DFT results

Crystal  Symmetry  System  experiment  Functional  Remark  Result
tetragonal Ba4Mg3Ag(110) surface  P4/mmm  11.9 Å thick film  -  DFT (r2SCAN)  -  average distance from each atom to its closest neighbor 3.528 Å; extent of the slab's atomic coordinates along the surface normal 9.715 Å; minimum distance between any two atoms 3.358 Å
rhombohedral Ga7Te10  R32  Ni_Ga defect (site 1 of 3), substituted fraction x = 1/14  -  hybrid DFT (HSE06)  -  substitution energy E_sub 2.0 eV
hexagonal Mg3Ru3Ga2B  P-62m  neutral Mg_Ru defect, calculated in a cell of 27 atoms  -  hybrid DFT (HSE06)  -  electronic density of states near the Fermi level (within about 0.4 eV) 0.236 states/eV per atom
monoclinic VPt2S4Te2  C2/m  2D form, 2 ML  -  DFT (LDA)  -  net magnetization 0.1 Bohr magnetons per atom
CoNi  P-6m2  -  Co0.5Ni0.5 (alloy, Fm-3m): saturation moment per atom 1.14 μB  DFT-PBEsol  -  net magnetization 1.2 Bohr magnetons per atom
HfZrSn2S8  P2/m  -  -  HSE06+D3(BJ)  -  calculated maximum gap around the Fermi energy 0.792 eV; calculated highest occupied to lowest unoccupied eigenvalue gap 0.792 eV
cubic Fr2NiCl6  Fm-3m  neutral Cu_i defect, 36-atom supercell, referenced to the pure elements  -  DFT (r2SCAN)  doubtful  formation energy -1.5 eV
tetragonal Y8Ni4AlGa3  I4/mmm  -  -  BEEF-vdW  -  electronic density of states near the Fermi level (within about 0.4 eV) 0.660 states/eV per atom